First-principles data

NiSi2/GaAs(110)
functional: DFT (r2SCAN)
energy per unit interface area: 0.930 J/m2

Fm-3m Au(111) on Cm ScAl3N4(010) [wurtzite (11-20)]
functional: r2SCAN+rVV10
minimum distance across the interface d_min: 2.18 Å
interface dipole: 1.47 eV

MoTe2(001) (P2_1/m)/SrTiO3(110) (Pm-3m)
functional: r2SCAN+rVV10
minimum distance across the interface d_min: 2.95 Å
interface dipole: -0.0414 eV

CaS(100) (Fm-3m)/AlAs(100) (F-43m)
functional: r2SCAN+rVV10
work per unit area to separate the interface into two free surfaces: 0.946 J/m2
minimum distance across the interface d_min: 2.38 Å
interface dipole: -1.97 eV

InSe(0001) (P6_3/mmc)/Ag3PSe4(010) (Pmn2_1)
functional: r2SCAN+rVV10
work per unit area to separate the interface into two free surfaces: 0.251 J/m2
minimum distance across the interface d_min: 3.51 Å
interface dipole: -0.0950 eV

La/AlGaAs2(001)
functional: r2SCAN with HSE06 band edges
remark: this method failed a lab check: a barrier's change between two contacts on one III–V crystal; this method failed a lab check: a barrier's change between two nitrides or other such compounds on Si or Ge
electron injection barrier: 0.342 eV
hole injection barrier: 1.40 eV

Pm-3m HoRh(100) on C2/c Bi2Ti4O11(100)
functional: r2SCAN+rVV10 with HSE06 band edges
remark: this method failed a lab check: a barrier's change between two metals on one substrate; 4f levels left out
electron injection barrier: 0.280 eV
hole injection barrier: 3.28 eV

SrMg(111) (Pm-3m)/V2AlC(0001) (P6_3/mmc)
functional: r2SCAN+rVV10
work per unit area to separate the interface into two free surfaces: 2.60 J/m2
minimum distance across the interface d_min: 2.81 Å
Φ(SrMg) − Φ(V2AlC): -1.88 eV

BeTe(100) (F-43m)/Ca3Ti2O7(100) (Cmc2_1) heterojunction
functional: r2SCAN+rVV10 with HSE06 band edges
valence band step from Ca3Ti2O7 to BeTe: 3.43 eV
conduction band step from Ca3Ti2O7 to BeTe: 1.78 eV

Im-3m Li(100) on I4/m Nb4N5(001)
functional: r2SCAN+rVV10
work per unit area to separate the interface into two free surfaces: 2.10 J/m2
minimum distance across the interface d_min: 1.92 Å
Φ(Li) − Φ(Nb4N5): 0.0120 eV

CuZn(110)/1L WSi2N4
functional: r2SCAN+rVV10
ideal work of separation (unrelaxed): 0.348 J/m2
out-of-plane spacing between the 2D layer and the electrode: 3.42 Å
WF of the contact: 4.86 eV
vacuum level with the sheet relative to that without it: -0.528 eV

ThN(111) (Fm-3m)/Sr2NBr(10-14) (R-3m)
functional: r2SCAN+rVV10
remark: this method failed a lab check: work of separation
work per unit area to separate the interface into two free surfaces: 0.860 J/m2